According to HSE06 hybrid DFT, NbRu₃Si₄ [R3] has a computed bandgap energy of 0.0 eV.
According to DFT (PBEsol), Ga₂PbTe₄ [Cccm] has a computed bandgap energy of 0.5 eV.
According to HSE06 hybrid DFT, Al₅AsP₂Sb₂ [I4̄m2] has a computed bandgap energy of 1.4 eV.
At the HSE06 hybrid DFT level, NbPt₈V [Cmmm] shows a computed bandgap energy of 0.0 eV.